Simulation summary

Formula & Space group & Theory & Result \\
\hline
BaCu5In & I-4m2 & r2SCAN & magnitude of e²qQ/h at the In site 12.1 MHz; highest pure quadrupole resonance frequency of indium 2.02 MHz \\
K2TiSeS2 & Cmcm & r2SCAN+rVV10 & magnitude of e²qQ/h at the S site 3.20 MHz; highest pure quadrupole resonance frequency of sulfur 1.77 MHz \\
InGa2MoO6 & C2/c & r2SCAN+U & magnitude of e²qQ/h at the Ga site 17.5 MHz; highest pure quadrupole resonance frequency of gallium 9.22 MHz; principal EFG component V_zz at the Mo site -5.99 ×10²¹ V/m²; η_Q(Mo) 0.27; magnitude of e²qQ/h at the Mo site 3.18 MHz; highest pure quadrupole resonance frequency of molybdenum 0.942 MHz \\
CsReO2Cl4 & P2_1/c & r2SCAN & magnitude of e²qQ/h at the Re site 1304 MHz; highest pure quadrupole resonance frequency of rhenium 356 MHz \\
HfCuSi2 & P4/nmm & r2SCAN & magnitude of e²qQ/h at the Cu site 4.91 MHz; highest pure quadrupole resonance frequency of copper 2.45 MHz \\
CeSI & Pbca & r2SCAN+rVV10 & magnitude of e²qQ/h at the I site 239 MHz; highest pure quadrupole resonance frequency of iodine 64.8 MHz \\
ScHf3Ti2 & P-62m & r2SCAN & magnitude of e²qQ/h at the Hf site 974 MHz; highest pure quadrupole resonance frequency of hafnium 203 MHz; principal EFG component V_zz at the Ti site 0.29 ×10²¹ V/m²; η_Q(Ti) 0.00; magnitude of e²qQ/h at the Ti site 1.73 MHz; highest pure quadrupole resonance frequency of titanium 0.370 MHz \\
Sr2CaWO6 & I4/m & r2SCAN & magnitude of e²qQ/h at the Ca site 0.530 MHz; highest pure quadrupole resonance frequency of calcium 0.114 MHz; principal EFG component V_zz at the W site 3.49 ×10²¹ V/m²; η_Q(W) 0.00 \\
SrPdBi2 & Cmcm & r2SCAN+rVV10 & magnitude of e²qQ/h at the Pd site 37.6 MHz; highest pure quadrupole resonance frequency of palladium 10.2 MHz \\
V5Zn2Ga2 & C2/m & r2SCAN & magnitude of e²qQ/h at the Ga site 11.6 MHz; highest pure quadrupole resonance frequency of gallium 5.81 MHz \\
C30H36N2O2 & P-1 & r2SCAN+rVV10 & magnitude of e²qQ/h at the N site 3.43 MHz; highest pure quadrupole resonance frequency of nitrogen 2.82 MHz \\
LiMnVF6 & P4_2nm & r2SCAN+U & magnitude of e²qQ/h at the Mn site 20.1 MHz; highest pure quadrupole resonance frequency of manganese 5.95 MHz; principal EFG component V_zz at the V site -9.17 ×10²¹ V/m²; η_Q(V) 0.16; magnitude of e²qQ/h at the V site 11.5 MHz; highest pure quadrupole resonance frequency of vanadium 2.46 MHz \\
ordered In0.5Ga0.5F2 & C2/c & r2SCAN & magnitude of e²qQ/h at the Ga site 26.2 MHz; highest pure quadrupole resonance frequency of gallium 13.1 MHz \\
MgInMoO4 & Imma & r2SCAN+U & magnitude of e²qQ/h at the In site 50.2 MHz; highest pure quadrupole resonance frequency of indium 8.29 MHz; principal EFG component V_zz at the Mo site 1.40 ×10²¹ V/m²; η_Q(Mo) 0.40; magnitude of e²qQ/h at the Mo site 0.744 MHz; highest pure quadrupole resonance frequency of molybdenum 0.217 MHz \\
Ca2AuBi & P4/mmm & r2SCAN+rVV10 & magnitude of e²qQ/h at the Bi site 350 MHz; highest pure quadrupole resonance frequency of bismuth 58.3 MHz \\
SrRuSb2 & P4/nmm & r2SCAN+rVV10 & magnitude of e²qQ/h at the Ru site 30.6 MHz; highest pure quadrupole resonance frequency of ruthenium 9.18 MHz \\
Mg4PdIn2 & Cmmm & r2SCAN & magnitude of e²qQ/h at the In site 148 MHz; highest pure quadrupole resonance frequency of indium 23.2 MHz \\
Ba2CoN2 & I4/mmm & r2SCAN & magnitude of e²qQ/h at the Co site 264 MHz; highest pure quadrupole resonance frequency of cobalt 56.5 MHz; principal EFG component V_zz at the N site -2.54 ×10²¹ V/m²; η_Q(N) 0.02; magnitude of e²qQ/h at the N site 1.26 MHz; highest pure quadrupole resonance frequency of nitrogen 0.949 MHz \\
NiPdGa & P4/nmm & r2SCAN & magnitude of e²qQ/h at the Pd site 86.0 MHz; highest pure quadrupole resonance frequency of palladium 25.8 MHz; principal EFG component V_zz at the Ga site -3.31 ×10²¹ V/m²; η_Q(Ga) 0.00; magnitude of e²qQ/h at the Ga site 13.7 MHz; highest pure quadrupole resonance frequency of gallium 6.83 MHz \\
BiInSn2Te5 & Cmc2_1 & r2SCAN+rVV10 & magnitude of e²qQ/h at the In site 84.7 MHz; highest pure quadrupole resonance frequency of indium 13.5 MHz \\
CaH2Cl6 & C2/c & r2SCAN+rVV10 & magnitude of e²qQ/h at the H site 0.137 MHz; highest pure quadrupole resonance frequency of hydrogen 0.103 MHz \\
La6InGa & P4/mmm & r2SCAN & magnitude of e²qQ/h at the Ga site 2.32 MHz; highest pure quadrupole resonance frequency of gallium 1.16 MHz \\
HfTi2C3 & P-3m1 & r2SCAN & magnitude of e²qQ/h at the Ti site 1.01 MHz; highest pure quadrupole resonance frequency of titanium 0.216 MHz \\
CoTaO4 & P2/c & r2SCAN+U & magnitude of e²qQ/h at the Ta site 1775 MHz; highest pure quadrupole resonance frequency of tantalum 375 MHz \\
YZnGe & P6_3/mmc & r2SCAN & magnitude of e²qQ/h at the Ge site 12.6 MHz; highest pure quadrupole resonance frequency of germanium 2.10 MHz \\
MgInGa2 & Pmmn & r2SCAN & magnitude of e²qQ/h at the In site 24.6 MHz; highest pure quadrupole resonance frequency of indium 3.86 MHz \\
BaZn2InSn & P4/nmm & r2SCAN & magnitude of e²qQ/h at the In site 214 MHz; highest pure quadrupole resonance frequency of indium 35.7 MHz; principal EFG component V_zz at the Sn site 1.44 ×10²¹ V/m²; η_Q(Sn) 0.00 \\
Sc3Ni6In2 & Im-3m & r2SCAN & magnitude of e²qQ/h at the Ni site 8.97 MHz; highest pure quadrupole resonance frequency of nickel 4.78 MHz; principal EFG component V_zz at the In site 6.76 ×10²¹ V/m²; η_Q(In) 0.00; magnitude of e²qQ/h at the In site 126 MHz; highest pure quadrupole resonance frequency of indium 21.0 MHz \\
Cs2IrCl2F4 & I4/mmm & r2SCAN+rVV10 & magnitude of e²qQ/h at the Cl site 42.4 MHz; highest pure quadrupole resonance frequency of chlorine 21.2 MHz; principal EFG component V_zz at the F site 15.8 ×10²¹ V/m²; η_Q(F) 0.54 \\
Rb3MgPa3S8 & R-3m & r2SCAN+rVV10 & magnitude of e²qQ/h at the Mg site 0.636 MHz; highest pure quadrupole resonance frequency of magnesium 0.191 MHz \\
CsTlGeBr2Cl2 & I4mm & r2SCAN+rVV10 & magnitude of e²qQ/h at the Cl site 24.8 MHz; highest pure quadrupole resonance frequency of chlorine 12.4 MHz \\
Tl2GeSe2S & C2/m & r2SCAN+rVV10 & magnitude of e²qQ/h at the S site 23.9 MHz; highest pure quadrupole resonance frequency of sulfur 12.6 MHz \\